r2SCAN meta-GGA gives hexagonal Nb5Ge3 an intensity reflection coefficient at 450 nm of 50 %, an intensity reflection coefficient at 550 nm of 51 %, an intensity reflection coefficient at 633 nm of 57 % and an intensity reflection coefficient at 650 nm of 57 %.
r2SCAN meta-GGA predicts that tetragonal MgZrPd2Ag2In2 (space group P-4m2) has an intensity reflection coefficient at 450 nm of 44 %, an intensity reflection coefficient at 550 nm of 47 %, an intensity reflection coefficient at 633 nm of 55 % and an intensity reflection coefficient at 650 nm of 56 %.
r2SCAN meta-GGA gives tetragonal MnPd6As (space group P4/mmm) an intensity reflection coefficient at 450 nm of 63 %, an intensity reflection coefficient at 550 nm of 63 %, an intensity reflection coefficient at 633 nm of 61 % and an intensity reflection coefficient at 650 nm of 61 %.
r2SCAN meta-GGA gives tetragonal Ti10NiSnSb4 (space group I422) an intensity reflection coefficient at 450 nm of 43 %, an intensity reflection coefficient at 550 nm of 43 %, an intensity reflection coefficient at 633 nm of 47 % and an intensity reflection coefficient at 650 nm of 49 %.